Computed values

* 5-layer stack of WS2 in AbA BcB AbA BcB CbC stacking, sites lettered from the bottom, anions in capitals: r²SCAN+rVV10 lattice constant (fixed at the lone layer's) 3.173 Å
* 5-layer stack of BN in Ab Ba Ab Ba Ab stacking, sites lettered from the bottom, anions in capitals: optB86b-vdW (remark: not checked against measurements) lattice constant (fixed at the lone layer's) 2.510 Å, interlayer binding energy (per interface) 25.38 meV/Å², electrostatic potential step (vacuum above minus below) 0.0 mV, out-of-plane 2D polarization (positive upward) 0.000 pC/m